Calculated properties

palladium silicide (P-62m, hexagonal), Ti diffusion via vacancies, substitutional on the Pd site, paired with V_Pd | RPBE on r²SCAN geometries | transition-state titanium magnetic moment: 0.6 μ_B
elemental silver (Fm-3m, cubic), substitutional Ti | optB86b-vdW on r²SCAN geometries | Ti site moment, m(Ti): 0.73 μ_B